{"compound": "ordered Ge0.5Si0.5O2", "space_group": "No. 113", "method": "HSE06@PBE", "theoretical band gap [eV]": 4.55}